First-principles data

Calculations on MgCs$_2$As$_2$ [Cmcm] with HSEsol yield a computed band gap of 0.86 eV.
Calculations on OsCrCa$_2$O$_6$ [R3] with r2SCAN meta-GGA yield a net spin moment of 0.00 μB per atom.
Calculations on Pt2BPS2 [P21] with HSE06 hybrid DFT yield a formation enthalpy of -0.47 eV/atom.
Calculations on Bi$_2$CdBa$_2$ [Ibam] with DFT (PBEsol) yield an average volume per atom of 38.5 A^3/atom.